Simulation summary

formula; space group; method; remark; result
Ba3Ti3O8; C2/m; r2SCAN; the magnetic order is undecided; "largest atom-resolved magnetic moment 0.41 Bohr magnetons; saturation magnetisation μ_0M_s 0.12 T; abs(P(EF)) 95 %; lowest energy among non-FM spin configurations, referenced to FM 3 meV per magnetic atom"
RuSm6O12; R-3, No. 148; r2SCAN; -; volume per atom 14.5 Å³ per atom